Within DFT (PBE), NaCl-type MgSe is found to have a ΔE relative to the ZB phase of -19.74 meV per atom.
wurtzite GaP [P6$_3$mc] was studied in PBE+D4, where its ΔE relative to the ZB phase equals 11.96 meV per atom.
wurtzite ZnTe was studied in DFT (PBEsol) (remark: doubtful: it includes the strain energy of another functional's geometry), where its ΔE relative to the ZB phase equals 5.69 meV per atom.
wurtzite GaAs [P63mc] was studied in DFT-LDA (remark: doubtful: it includes the strain energy of another functional's geometry), where its ΔE relative to the ZB phase equals 12.73 meV per atom.
BP [P-6m2] was studied in r2SCAN meta-GGA (remark: doubtful: it includes the strain energy of another functional's geometry), where its ΔE relative to the ZB phase equals 1457 meV per atom.
Within SevenNet-l3i5 (machine-learned potential), wurtzite ZnSe [P63mc] is found to have a ΔE relative to the ZB phase of 9.04 meV per atom.
Within WC, wurtzite GaSb [P6$_3$mc] (remark: doubtful: it includes the strain energy of another functional's geometry) is found to have a ΔE relative to the ZB phase of 9.86 meV per atom.
wurtzite AlSb was studied in DFT-LDA (remark: doubtful: it includes the strain energy of another functional's geometry), where its ΔE relative to the ZB phase equals 5.96 meV per atom.